| Compound | Symmetry | Functional | Remark | Mixing energy relative to SnCu and SnAu in the P63/mmc structure [meV/atom] |
|---|---|---|---|---|
| Sn<sub>4</sub>Cu<sub>3</sub>Au | No. 164 | PET-MAD-S 1.6 (machine-learned potential) | doubtful: the cell and its end members may not have kept one structure | -9.926 |